Simulation summary

* zirconium at the coincidence interface joining Ru(0001) to bcc Ta(110), Γ = 1/0.76 atoms/nm², 6:5 interface supercell, twisted by 19.5°, Ta lattice strained 0.2% and -1.8%: r2SCAN (remark: this method missed its lab check; an idealized interface, with no sites tried inside the Ta; the conductor would break within itself first) Rice-Wang strengthening energy per solute atom (positive = strengthening, negative = embrittling), solute remaining on the Ru surface -1.12 eV, Δ(2γ_int), solute on the Ru fracture surface -0.24 J/m²
* molybdenum at the coincidence-lattice interface of iridium (111) with the titanium-terminated (111) face of TiN, Γ = 1/1.02 atoms/nm², 16:13 interface supercell, twisted by 13.9°, TiN lattice strained 0.8% and 0.8%: r2SCAN (remark: this method missed its lab check; an idealized interface, with no sites tried inside the TiN; the conductor would break within itself first) Rice-Wang ΔW_sep per solute, solute retained on the cleaved TiN surface (< 0 embrittling) 3.04 eV, change in interfacial work of separation ΔW_sep per area, solute on the TiN side after fracture 0.48 J/m²
* H at the fcc Ag Σ5 (210)[001] symmetric tilt GB, solute coverage of one atom per 0.75 nm²: RPBE (remark: only its sign in r2SCAN was checked against measurements) Rice-Wang change in work of separation per solute atom, solute at its most stable site on either fracture surface (negative if embrittling) -0.33 eV
* Co substituting for Al at the Σ9 (221)[1-10] symmetric tilt grain boundary in CsCl-type NiAl, one solute atom per 0.74 nm²: PBEsol (remark: not checked against measurements; the cut leaves faces that lie above the crystal's plain ones) Rice-Wang change in work of separation per solute atom, solute at its most stable site on either fracture surface (negative if embrittling) 0.07 eV
* Al impurity at the Σ9 (114)[1-10] symmetric tilt grain boundary in body-centered cubic W, solute coverage of one atom per 0.85 nm²: r2SCAN (remark: only its sign was checked against measurements) Rice-Wang change in work of separation per solute atom, solute at its most stable site on either fracture surface (negative if embrittling) -1.33 eV, change in work of separation per unit area (solute at its most stable site on either fracture surface) -0.25 J/m²
* phosphorus substituted on an Si site at the coincidence interface of tetragonal MoSi2(110) with O-terminated low (α) quartz SiO2(0001), Γ = 1/1.59 atoms/nm², 9:7 interface supercell, twisted by 19°, SiO2 lattice strained 4.4% and 4%: r2SCAN (remark: this method missed its lab check; an idealized interface, with no sites tried inside the SiO2; the partner has distorted; the conductor would break within itself first; the fracture surfaces are metastable; the bare oxygen-rich face may have a lower form) Rice-Wang ΔW_sep per solute, solute retained on the cleaved MoSi2 surface (< 0 embrittling) -1.22 eV, change in interfacial work of separation ΔW_sep per area, solute on the MoSi2 side after fracture -0.12 J/m²
* phosphorus at the coincidence-lattice interface between the (110) face of Mo and the (0001) face of Ti, Γ = 1/1.05 atoms/nm², 15:14 interface supercell, twisted by 0.4°, Ti lattice strained 1.4% and -0.6%: RPBE (remark: the same calculation in r2SCAN missed its lab check; an idealized interface, with no sites tried inside the Ti; the partner has distorted; the host has moments that may be an artifact) Rice-Wang strengthening energy per solute atom (positive = strengthening, negative = embrittling), solute remaining on the Mo surface 0.08 eV
* Au at a Σ = 5 (001) twist boundary in fcc Cu, solute coverage of one atom per 0.64 nm²: r2SCAN (remark: only its sign was checked against measurements) Rice-Wang change in work of separation per solute atom, solute at its most stable site on either fracture surface (negative if embrittling) -0.09 eV, change in work of separation per unit area (solute at its most stable site on either fracture surface) -0.02 J/m²